Calculated properties

pristine (0001) facet of α-phase Al2O3, intact adsorbed Pt(MeCp)Me3, adsorbate coverage of 0.73 per nm²
functional: r2SCAN on r2SCAN+rVV10 geometries
adsorbate-induced vacuum level shift relative to the adsorbate-free surface: -0.43 eV

hydroxylated α-cristobalite SiO2(101) (single silanols, 4.9 OH/nm²), adsorbed product of the step O-H* + VOCl3 → O-VOCl2* + HCl, adsorbate coverage of 0.61 per nm²
functional: r2SCAN on r2SCAN+rVV10 geometries
remark: the product may have lower forms
adsorbate-induced vacuum level shift relative to the adsorbate-free surface: -0.04 eV

fluorinated monoclinic HfO2(-111) surface (18.3 F/nm²), intact adsorbed acetic acid, adsorbate coverage of 0.76 per nm²
functional: r2SCAN on r2SCAN+rVV10 geometries
remark: the surface is metastable, as it has a lower form; a bond of the surface opens
adsorbate-induced vacuum level shift relative to the adsorbate-free surface: -0.78 eV